First-principles data

crystal; system; method; remark; ground-state q_Bader(F) [e]; Bader charge of F with the core hole (hole charge included) [e]; extra electrons in the adsorbate's Bader volumes with the core hole relative to the ground state (overestimate of charge transfer); difference between the highest and lowest initial-state F 1s shifts of like atoms [eV]
amorphous Al2O3 with 7.2 OH per nm²; "F atom (bonded to Al of the surface; accepting an H bond from O; one of 2 alike) of reacted ClF3 (split into ClFO (with O from the slab, with no bond to the surface) and 2 × F (on Al)), coverage 0.90 per nm²"; r²SCAN on r²SCAN+rVV10 geometries; "one small patch, and a learned potential made the glass; the surface is metastable, as it has a lower form; other products may be lower"; -0.82; -0.05; 0.17; 0.21